DFT results

CeMn2Ge2 [I4/mmm, No. 139], neutral cerium vacancy defect (VCe), 25 atoms per supercell; PBEsol (remark: doubtful); electronic density of states near the Fermi level (within about 0.4 eV) 1.434 states/eV per atom; spin polarization near the Fermi level -35.61 %; cell spin magnetic moment 17.57 μ_B
carbon [Fmmm, No. 69]; vdW-DF2; theoretical gap between the highest occupied and lowest unoccupied levels 0.000 eV
NaZnH3 [Pm-3m, No. 221]; PBE; electronic density of states near the Fermi level (within about 0.4 eV) 0.055 states/eV per atom
Mg3ZnO4 [R-3m, No. 166], (11-20) facet, t_film = 4.5 Å; HSE06; electron affinity 3.17 eV
Cr3P [I-4, No. 82], cobalt dopant on a chromium site (CoCr) (next to 12 Cr and 2 P), 8.33% Co-doped; PBEsol; electronic density of states near the Fermi level (within about 0.4 eV) 1.010 states/eV per atom
molybdenum mononitride [P63/mmc, No. 194], neutral boron interstitial (B_i), 32 atoms per supercell; PW91; electronic density of states near the Fermi level (within about 0.4 eV) 0.361 states/eV per atom
AgBiAsI [R3m, No. 160], (11-20) facet, t_film = 12.5 Å; PBEsol (remark: doubtful: it includes the strain energy of another functional's geometry); E_surf 0.21 J m-2
Cd7HgSe6Te2 [Amm2], neutral Te-on-Cd antisite (site 4 of 4), 32-atom cell; PBEsol; theoretical gap between the highest occupied and lowest unoccupied levels 0.065 eV
Hf2Se3S, sheet; PBE (remark: doubtful: the cell and its end members may not have kept one structure); mixing energy relative to isostructural HfS2 and HfSe2 sheets 1.514 meV/atom
1T'-TaTe2 [C2/m], sheet, 1 layer; r²SCAN+D3(BJ); nearest-neighbor distance averaged over all atoms 2.741 Å; thickness t measured between outermost atomic centres 3.982 Å; unit-cell edge length a 3.628 Å; length of lattice vector b 19.19 Å
wurtzite AlAs [P63mc], (10-10) surface, 6.9 Å film; WC; electron affinity 3.89 eV [lab value: AlAs (F-43m): electron affinity 3.5 eV (approximate value)]
In2WO6 [P42/mnm, No. 136], (001) facet, t_film = 19.3 Å; PET-OMat-S (machine-learned potential); E_surf 1.16 J m-2